gas-phase reaction Mo(CO)5 + Si(NH2)(OSiH3)3 → MoH(NHSi(OSiH3)3)(CO)5, second reactant: a molecular model of an amino group on oxide; surface modeled: silicon oxynitride; PW6B95-D3(BJ)//ωB97X-D3(BJ) (remark: not checked against measurements; the pair has a much lower bound form, so the molecule may stay on the site instead; the product's new H bridges the metal and a ligand's carbon); reaction enthalpy ΔH_r (298 K): 48.2 kJ mol⁻¹
the gas-phase reaction TiCl3(OiPr) → TiCl3(OH) + propene; CCSD(T)//PBE0-D3(BJ) (remark: not checked against measurements); ΔrH(298 K): 93.7 kJ mol⁻¹
gas-phase reaction Si(CH3)3(N(CH3)2) + cyclo[OSiH2OSiH2] → Si(CH3)3(OSiH2OSiH2N(CH3)2), second reactant: a molecular model of a siloxane ring of two Si; surface modeled: silica; ωB97M-V//ωB97X-D3(BJ) (remark: not checked against measurements); reaction enthalpy ΔH_r (298 K): -161.3 kJ mol⁻¹; ΔG_rxn (100 °C, 1 bar): -104.4 kJ mol⁻¹; ΔG_rxn (200 °C, 1 bar): -87.6 kJ mol⁻¹; ΔG_rxn (300 °C, 1 bar): -70.7 kJ mol⁻¹; ΔG_rxn (400 °C, 1 bar): -53.7 kJ mol⁻¹
gas-phase reaction YF3 + NH3 → YF2(NH2) + HF; CCSD(T)//PBE0-D3(BJ) (remark: not checked against measurements); ΔrH(298 K): 120.6 kJ mol⁻¹
gas-phase reaction IrCl(CO)3 → Ir(CO)3 + Cl; PBE0-D3(BJ) (remark: not checked against measurements); heat of reaction, ΔH, at 298 K: 380.5 kJ mol⁻¹; entropy of reaction at 298 K and 1 bar: 139 J/(mol K)
gas-phase reaction TiEt4 + H2O → TiEt3(OH) + C2H6; ωB97M-V//PBE0-D3(BJ) (remark: not checked against measurements); ΔrH(298 K): -182.5 kJ mol⁻¹; G(products) − G(reactants) at 298 K and 1 bar: -182 kJ mol⁻¹; G(products) − G(reactants) at 500 K and 1 bar: -182 kJ mol⁻¹; G(products) − G(reactants) at 700 K and 1 bar: -183 kJ mol⁻¹
gas-phase reaction TiCl4 + H2S → TiCl3(SH) + HCl; r²SCAN-D4//PBE0-D3(BJ) (remark: not checked against measurements); ΔrH(298 K): 54.2 kJ mol⁻¹
the gas-phase reaction InMe2Cl + H2O → InMeCl(OH) + CH4; ωB97M(2)//PBE0-D3(BJ) (remark: not checked against measurements); ΔrH(298 K): -53.7 kJ mol⁻¹